DFT results

We ran r²SCAN on YMoN3 (C2/c) and found that its density is 5.06 g/cm³, its energy above competing phases is -63 meV/atom and its cohesive energy is 5.94 eV/atom.